Computed values

Compound & Space group & Theory & Result \\
\hline
In2AsSeBr & Pmn21 & r2SCAN with spin-orbit coupling & spin splitting at the valence edge in r2SCAN 7 meV; Rashba coefficient of the valence edge in r2SCAN 0.43 eV Å; share of the valence edge's spins on one axis in r2SCAN 100 %; overall share of the valence edge's spins on one axis in r2SCAN 100 %; spin splitting at the conduction edge in r2SCAN 2 meV \\
trigonal CsK$_3$HgS$_2$ & P3m1, no. 156 & r2SCAN with spin-orbit coupling & spin splitting at the valence edge in r2SCAN 7 meV; Rashba coefficient of the valence edge in r2SCAN 0.09 eV Å; share of the valence edge's spins on one axis in r2SCAN 100 %; overall share of the valence edge's spins on one axis in r2SCAN 59 %; spin splitting at the conduction edge in r2SCAN 8 meV \\
rhombohedral GaTiO$_3$I & R$\bar{3}$, no. 148 & r2SCAN with spin-orbit coupling & spin splitting at the valence edge in r2SCAN 0.000 meV; Rashba coefficient of the valence edge in r2SCAN 0.00 eV Å; spin splitting at the conduction edge in r2SCAN 0.000 meV; Rashba coefficient of the conduction edge in r2SCAN 0.00 eV Å; valley splitting of the valence edge in r2SCAN 0.000 meV \\
ferroelectric LiTaO$_3$ & R3c, no. 161 & r2SCAN with spin-orbit coupling & spin splitting at the valence edge in r2SCAN 2 meV; spin splitting at the conduction edge in r2SCAN 16 meV; Rashba coefficient of the conduction edge in r2SCAN 0.30 eV Å; valley splitting of the valence edge in r2SCAN 2 meV \\
rhombohedral AuGaTe & R3m, no. 160 & r2SCAN with spin-orbit coupling & spin splitting at the valence edge in r2SCAN 0.000 meV; Rashba coefficient of the valence edge in r2SCAN 0.04 eV Å; spin splitting at the conduction edge in r2SCAN 63 meV; valley splitting of the valence edge in r2SCAN 0.000 meV \\
LuAgSe2 & R3m & r2SCAN with spin-orbit coupling & spin splitting at the valence edge in r2SCAN 2 meV; Rashba coefficient of the valence edge in r2SCAN 0.09 eV Å; spin splitting at the conduction edge in r2SCAN 1 meV; Rashba coefficient of the conduction edge in r2SCAN 0.08 eV Å; share of the conduction edge's spins on one axis in r2SCAN 96 % \\
orthorhombic Zn$_7$Ga$_2$H$_2$Te$_9$ & Amm2, no. 38 & r2SCAN with spin-orbit coupling & spin splitting at the valence edge in r2SCAN 2 meV; Rashba coefficient of the valence edge in r2SCAN 0.22 eV Å; share of the valence edge's spins on one axis in r2SCAN 98 %; overall share of the valence edge's spins on one axis in r2SCAN 94 %; spin splitting at the conduction edge in r2SCAN 12 meV \\
K5Sn2Bi2H3 & P3m1 & r2SCAN with spin-orbit coupling & spin splitting at the valence edge in r2SCAN 0.000 meV; Rashba coefficient of the valence edge in r2SCAN 0.03 eV Å; spin splitting at the conduction edge in r2SCAN 11 meV; Rashba coefficient of the conduction edge in r2SCAN 1.41 eV Å; share of the conduction edge's spins on one axis in r2SCAN 50 % \\